Computed values

Formula, Space group, Case, Method, Remark, Result
hexagonal GaAuZr (11-20) surface, No. 187, slab thickness = 6.5 Å, optB88-vdW, -, theoretical VBM–CBM gap 0.0 eV
cubic Mn2CrSi (110) surface, No. 225, slab thickness = 5.9 Å, PBEsol, doubtful, workfunction 4.9 eV